[DFT-PBEsol] tetragonal CsNaHgS2 (I-4m2, no. 119): lowest optical phonon at the zone centre (negative if imaginary) = 40.39 cm⁻¹
[DFT (r2SCAN)] trigonal CsRbLiGaH6 (P3m1, no. 156) (remark: without LO-TO splitting): highest zone-center phonon = 1452 cm⁻¹
[PBE0] SrAl2Te2Se2 (Pnc2): calculated band gap = 3.63 eV
[PET-OMat-S (machine-learned potential)] CaHfNbIr2 (I-4m2): volume = 21.6 Å³ per atom
[hybrid DFT (HSE06)] BaMgAsCl (P4/nmm): formation energy = -1.66 eV per atom
[r2SCAN+D3(BJ)] OsHI6 (C2/m), at 2 GPa: volume = 29.0 Å³ per atom
[hybrid DFT (HSE06)] rhombohedral KB2AsO6 (R-3, no. 148): calculated smallest direct gap = 5.976 eV
[DFT (r2SCAN)] CaMgCu (I4mm): formation energy = -0.02 eV per atom